Calculated properties

According to PBE, TaSCl (R3m, #160) has a mass per unit volume of 6.36 g/cm^3 and an energy of cohesion of 5.36 eV atom⁻¹.

At the r2SCAN+D4 level, C5H3N2Cl5 (P1) (element: Cl) shows a main component Vzz of the chlorine EFG tensor of 60.14 10²¹ V/m², a chlorine quadrupole asymmetry parameter of 0.01, a ³⁵Cl NQCC of 118.81 MHz and a ³⁵Cl NQR frequency of 59.40 MHz.

According to r2SCAN, chalcopyrite lithium indium telluride has an ε_elec from r2SCAN of 6.44.

At the r2SCAN level, Os3YNdSi3 (P4/nmm, #129) shows a formation enthalpy of -0.74 eV atom⁻¹.

According to r2SCAN, Zr2CsSe6 (Immm, #71) (wavelength: 633, thickness: 10) has a C* of 12, a solar absorptivity of a planar surface of 60 %, a T_vis (10 nm film) of 67 % and a spectral width of the hyperbolic region of 1.57 eV.

Experiment gives NbS2 (phase not stated) a formation enthalpy of -356 kJ/mol (298.15 K). At the r2SCAN level, 3R-niobium disulfide (R3m, #160) shows a formation enthalpy of -1.21 eV atom⁻¹.

According to r2SCAN, Ni3CoMg4Si4 (Pm, #6) has a magnetic moment per atom of 0.00 μ_B/atom.

At the r2SCAN level, Ti2Cu5I13 (P1, #1) shows a magnetic moment per atom of 0.00 μ_B/atom.

At the HSE06 level, NiC4Bi2 (P2_1/m, #11) shows a calculated energy band gap of 0.00 eV.

At the r2SCAN level, Sn6Ru3Ba (Cmcm, #63) shows a formation enthalpy of -0.31 eV atom⁻¹.

At the r2SCAN+rVV10 level, CsTlF2 (P21/m) shows a B0 of 25 GPa.

At the HSE06 level, Fr2GeH6 (Fm-3m, #225) shows a calculated energy band gap of 2.31 eV.

At the PBE level, AlVHf (Cmcm, #63) shows a calculated energy band gap of 0.00 eV.

In experiments on Ga2Se3 (cubic, F-43m), the formation enthalpy is -408.8 kJ/mol, or -0.8474 eV/atom (298 K). According to PBE, orthorhombic Ga2Se3 (Imm2) has a formation enthalpy of -0.58 eV atom⁻¹.

Experimentally, VO (Fm-3m) has a density of 5.758 g/cm³ and a cohesive energy of 1195 kJ/mol (heats of formation). According to r2SCAN, vanadium monoxide (P-62m, #189) has a mass per unit volume of 5.40 g/cm^3, an E_compound − E_competing phases of 202 meV/atom and an energy of cohesion of 5.80 eV atom⁻¹.

According to r2SCAN+U, MnCa3SrO5 (P2_1/m, #11) has a mass per unit volume of 4.11 g/cm^3 and an E_compound − E_competing phases of 46 meV/atom.

Experimentally, TiS3 (P21/m) has a band gap of 1.3 eV and a density of 3.25 g/cm³ (x-ray). According to HSE06, titanium trisulfide (P2_1/m, #11) has a calculated smallest valence-to-conduction band separation at the same k-point of 1.05 eV, a mass per unit volume of 2.99 g/cm^3 and an E_compound − E_competing phases of 1 meV/atom.

According to r2SCAN, Sn4Ti6Gd (R-3m, #166) has a max. atomic moment of 7.15 Bohr magnetons, a magnetisation μ0M of 0.03 T, an absolute spin polarisation at the Fermi level of 39 % and a lowest energy among non-FM spin configurations, referenced to FM of -13 meV per magnetic atom.

At the r2SCAN level, protactinium diantimonide (P4/nmm, #129) shows an atomic volume of 27.6 A^3/atom.

According to r2SCAN, Cu3LaTe3 (R-3, #148) has a magnetic moment per atom of 0.00 μ_B/atom.

At the LDA level, Ni3ScTh6 (P6_3mc, #186) shows a magnetic moment per atom of 0.00 μ_B/atom.

According to r2SCAN, ZnFe3Zr2 (P6_3/mmc, #194) has a magnetic moment per atom of 0.00 μ_B/atom.

According to r2SCAN+rVV10, Ca2Sb (I4/mmm) has a formation enthalpy of -1.07 eV atom⁻¹.

At the r2SCAN level, KTaF6 (R-3) (no spin) shows an atomic volume of 19.2 A^3/atom.

At the r2SCAN level, InMn3B (Pm-3m, #221) shows a mass per unit volume of 6.79 g/cm^3, an E_compound − E_competing phases of 54 meV/atom, an energy of cohesion of 3.81 eV atom⁻¹ and a total DOS at the Fermi energy of 0.37 per eV per atom.

According to PBE, La2Be2I (P63/mmc) has an atomic volume of 25.6 A^3/atom.

At the r2SCAN level, MnAcSi (I4_1md, #109) shows a calculated energy band gap of 0.10 eV.

According to r2SCAN, CoMnB (Pnma, #62) has a max. atomic moment of 3.11 Bohr magnetons, a magnetisation μ0M of 1.84 T, an absolute spin polarisation at the Fermi level of 38 % and a lowest energy among non-FM spin configurations, referenced to FM of 19 meV per magnetic atom.

According to r2SCAN+rVV10, YLuCl6 (C2, #5) has a mass per unit volume of 3.40 g/cm^3, an E_compound − E_competing phases of 10 meV/atom and an energy of cohesion of 4.75 eV atom⁻¹.

As measured, V2O5 (Pmmn) has a band gap of 2.2 eV. According to HSE06, beta-vanadium pentoxide has a calculated energy band gap of 2.89 eV.

According to r2SCAN+rVV10, Y(OH)Se·2H2O (Amm2, #38) has an atomic volume of 10.9 A^3/atom.

According to r2SCAN+U, manganese chromate (P2_1/c, #14) has a formation enthalpy of -1.94 eV atom⁻¹.